r2SCAN+rVV10 with HSE06 band edges run on Fm-3m Co(100) on Cmce Bi2TeO6(010) (remark: this method failed a lab check: a barrier's change between two metals on one substrate) finished: ΦBn = 0.21 eV, ΦBp = 2.75 eV
r2SCAN with HSE06 band edges run on GaAs(001) contacted by Hf5Sn3 (remark: this method failed its lab check) finished: ΦBn = 0.65 eV, ΦBp = 0.57 eV
r2SCAN with HSE06 band edges run on Si(111) contacted by TiSi2, with interfacial Se (remark: this method failed its lab check) finished: ΦBn = 0.43 eV, ΦBp = 0.69 eV
r2SCAN with HSE06 band edges run on GaN(0001) contacted by CrP2 (remark: this method failed its lab check) finished: ΦBn = 0.79 eV, ΦBp = 2.36 eV
r2SCAN with HSE06 band edges run on AlGaN2(000-1) contacted by W (remark: this method failed its lab check) finished: ΦBn = 2.07 eV, ΦBp = 2.12 eV
r2SCAN+rVV10 with HSE06 band edges run on single-layer PtS2 on a Pd(111) electrode (remark: this method failed a lab check: a barrier's change between two contacts, against spectra) finished: ΦBn = 1.262 eV, ΦBp = 1.388 eV
r2SCAN+rVV10 with HSE06 band edges run on RuAl(110)/Hf-terminated orthorhombic perovskite-type SrHfO3(010) stack finished: ΦBn = 2.39 eV
r2SCAN+rVV10 with HSE06 band edges run on cubic Nb3Ge(110)/orthorhombic GdGaO3(100) Schottky contact (remark: this method failed a lab check: a barrier's change between two metals on one substrate; 4f levels left out) finished: ΦBn = 2.01 eV, ΦBp = 3.82 eV
r2SCAN with hybrid band edges run on a-Hf0.9Sc0.1O1.95/GaP (remark: a learned potential made the glass; this method failed its lab check) finished: conduction band step from GaP to Hf0.9Sc0.1O1.95 = 1.496 eV, valence band step from Hf0.9Sc0.1O1.95 to GaP = 2.329 eV
r2SCAN with HSE06 band edges run on GaN(0001) contacted by YSb (remark: this method failed its lab check) finished: ΦBn = 0.52 eV, ΦBp = 2.63 eV
r2SCAN+rVV10 with HSE06 band edges run on cubic Pb(100)/cubic CsHgF3(100) Schottky contact (remark: this method failed a lab check: a barrier's change between two metals on one substrate) finished: ΦBn = 0.13 eV, ΦBp = 2.20 eV
r2SCAN+rVV10 with HSE06 band edges run on single-layer HfSe2 on a CoSi2(111) electrode (remark: this method failed a lab check: a barrier's change between two contacts, against spectra) finished: ΦBn = 0.288 eV, ΦBp = 0.848 eV
r2SCAN+rVV10 with HSE06 band edges run on tetragonal ZrAl3(001)/rhombohedral MgAl2Se4(0001) Schottky contact (remark: this method failed a lab check: a barrier's change between two metals on one substrate) finished: ΦBn = 0.32 eV, ΦBp = 1.64 eV
r2SCAN with HSE06 band edges run on 4H-SiC(0001) contacted by ScNi2Ga (remark: this method failed its lab check) finished: ΦBn = 1.12 eV, ΦBp = 2.01 eV
r2SCAN+rVV10 with HSE06 band edges run on tetragonal ZrAl3(001)/tetragonal KN3(112) Schottky contact (remark: this method failed a lab check: a barrier's change between two metals on one substrate) finished: ΦBn = 1.99 eV, ΦBp = 3.53 eV
r2SCAN with HSE06 band edges run on O-terminated diamond(111) contacted by LaGa2 (remark: this method failed its lab check) finished: ΦBn = 4.29 eV, ΦBp = 1.00 eV
r2SCAN+rVV10 with HSE06 band edges run on cubic Cu(111)/tetragonal PdS(110) Schottky contact (remark: this method failed a lab check: a barrier's change between two metals on one substrate) finished: ΦBn = -0.18 eV, ΦBp = 1.07 eV
r2SCAN with HSE06 band edges run on AlN(000-1) contacted by MgRh (remark: this method failed its lab check) finished: ΦBn = 2.71 eV, ΦBp = 2.89 eV
r2SCAN with HSE06 band edges run on Si(110) contacted by TiRu (remark: this method failed its lab check) finished: ΦBn = 0.50 eV, ΦBp = 0.62 eV
r2SCAN with HSE06 band edges run on 3C-SiC(001) contacted by Ni3Sn4 (remark: this method failed its lab check) finished: ΦBn = 0.66 eV, ΦBp = 1.56 eV
HSE06 run on NiSi0.5Ge0.5(10-1)/Si0.5Ge0.5(111) interface with Bi substituted for Ge or Si, 1.88×10¹⁴ cm⁻² (remark: an idealized interface; the same calculation in r2SCAN failed its lab check) finished: Schottky barrier height for electrons, φBn = 0.43 eV, SBH for holes = 0.49 eV
r2SCAN with HSE06 band edges run on Ga2AsP(001) contacted by NiSi (remark: this method failed a lab check: a barrier's change between two contacts on one III–V crystal; this method failed a lab check: a barrier's change between two nitrides or other such compounds on Si or Ge) finished: ΦBn = 1.02 eV, ΦBp = 0.79 eV
r2SCAN with hybrid band edges run on amorphous BNbO4 on Ge (remark: a learned potential made the glass; this method failed its lab check) finished: conduction band step from Ge to BNbO4 = 1.481 eV, valence band step from BNbO4 to Ge = 3.916 eV
r2SCAN with hybrid band edges run on a-Y0.6Er0.4O1.5/4H-SiC (remark: a learned potential made the glass; this method failed a lab check: barrier for electrons; 4f levels left out) finished: conduction band step from 4H-SiC to Y0.6Er0.4O1.5 = -0.072 eV